DFT-r2SCAN predicts that La2O2(CN2) (space group P-3m1) has an atomic volume of 16.6 A^3/atom. r2SCAN+rVV10 predicts that Cs3SbS2F4 (space group Cm) has a formation energy from the elements of -2.14 eV atom⁻¹. DFT-r2SCAN gives ScHfWReC4 (space group P3m1) a density of 12.11 g cm⁻³, a ΔE vs. competing phases of 55 meV atom⁻¹, an energy of cohesion of 7.53 eV atom⁻¹ and a total density of states (TDOS) at EF of 0.08 per eV per atom. DFT-r2SCAN predicts that low carnegieite (NaAlSiO4) has a formation energy from the elements of -2.96 eV atom⁻¹. Experimentally, NaAlSiO4 (nepheline, P63) has a formation enthalpy of -2092.8 kJ/mol (298 K). DFT-HSE06 gives ZnGeF6 (space group R-3) a theoretical min. direct gap of 7.31 eV. r2SCAN+rVV10 predicts that KPaSe3 (space group Pm-3m) has a formation energy from the elements of -1.54 eV atom⁻¹. DFT-HSE06 predicts that HoOF (space group R-3m) (remark: 4f levels left out) has a theoretical min. direct gap of 6.80 eV. r2SCAN+U+rVV10 predicts that FeCr2Br6 (space group Cc) has a magnetic moment of 0.00 μB per atom. DFT-r2SCAN predicts that V3Os5Si (space group P3m1) has a density of 15.54 g cm⁻³, a ΔE vs. competing phases of 71 meV atom⁻¹, an energy of cohesion of 6.86 eV atom⁻¹ and a total density of states (TDOS) at EF of 0.60 per eV per atom. r2SCAN+D4 predicts that Cl2·2H2O (space group C2) has a magnetic moment of 0.00 μB per atom. DFT-r2SCAN predicts that LaCdPO (space group P4/nmm) has a formation energy from the elements of -1.99 eV atom⁻¹. r2SCAN+rVV10 gives Ta6Te2Se (space group Pmmn) an atomic volume of 20.8 A^3/atom.